We ran DFT-r2SCAN on KSnAs (R3m) and found that its direction-averaged hole mass mh (harmonic mean) is 0.367 m_e.
We ran r2SCAN+D4 on Li2Tl2STe2Se (C2) and found that its direction-averaged hole mass mh (harmonic mean) is 0.335 m_e.
We ran DFT-r2SCAN on Sr2SiGeN4 (I-4) and found that its direction-averaged hole mass mh (harmonic mean) is 1.302 m_e, its Γ-point frequency of the computational cell's topmost phonon branch is 860.6 1/cm and its enthalpy of mixing ΔH_mix from the I-42d end members SrGeN2 and SrSiN2 is 4.983 meV/atom.
We ran DFT-r2SCAN on Tl2SBr3Cl3 (Fmm2) (remark: doubtful) and found that its direction-averaged hole mass mh (harmonic mean) is 1.671 m_e.
We ran DFT-PBEsol on GaVO4 (I4_1/a) (remark: doubtful: two programs disagree under PBEsol) and found that its direction-averaged hole mass mh (harmonic mean) is 5.072 m_e.
We ran DFT-r2SCAN on LiZnH3 (R-3c) and found that its direction-averaged hole mass mh (harmonic mean) is 2.243 m_e and its Γ-point frequency of the computational cell's topmost phonon branch is 1701 1/cm.
When CaRe2O8 (P-3m1) is calculated with rVV10, the direction-averaged hole mass mh (harmonic mean) is 3.155 m_e, the G_VRH is 16.28 GPa, the Hill-averaged Young's modulus is 40.24 GPa, the single-crystal elastic constant C11 is 81.52 GPa and the single-crystal elastic constant C12 is 26.57 GPa.
When CsKCd2P2 (P-3m1) is calculated with DFT-r2SCAN, the direction-averaged hole mass mh (harmonic mean) is 0.139 m_e.
When SrInGaSe4 (I222) is calculated with DFT-r2SCAN, the direction-averaged hole mass mh (harmonic mean) is 0.770 m_e, the Γ-point frequency of the computational cell's topmost phonon branch is 265.5 1/cm and the enthalpy of mixing ΔH_mix from the I422 end members SrIn2Se4 and SrGa2Se4 is 2.828 meV/atom.
We ran DFT-r2SCAN on LiMgSeI (R3m) and found that its direction-averaged hole mass mh (harmonic mean) is 0.708 m_e.
We ran DFT-r2SCAN on CdPb3S2Se2 (Pmm2) (remark: doubtful: the gap is so narrow that the bands may be inverted) and found that its direction-averaged hole mass mh (harmonic mean) is 0.118 m_e.
We ran DFT-HSE06 on NaZnCdAlSe3S (P1) (remark: doubtful) and found that its direction-averaged hole mass mh (harmonic mean) is 0.481 m_e.
When Sn2Si5Ge (Pm) is calculated with DFT-r2SCAN (remark: doubtful: the gap is so narrow that the bands may be inverted), the direction-averaged hole mass mh (harmonic mean) is 0.174 m_e.
When Ba4Tl3InP4 (Cm) is calculated with optPBE-vdW, the direction-averaged hole mass mh (harmonic mean) is 0.602 m_e.
We ran DFT-PBEsol on SnHgS2 (P3m1) (remark: doubtful: it relaxed to a cell whose proportions differ from the given one's by over 8%) and found that its direction-averaged hole mass mh (harmonic mean) is 0.453 m_e, its single-crystal elastic constant C11 is 78.05 GPa, its single-crystal elastic constant C12 is 23.02 GPa, its single-crystal elastic constant C13 is 4.49 GPa and its single-crystal elastic constant C33 is 14.30 GPa.
We ran TASK on Rb2Cu2SSe (Amm2) (remark: doubtful) and found that its direction-averaged hole mass mh (harmonic mean) is 0.714 m_e.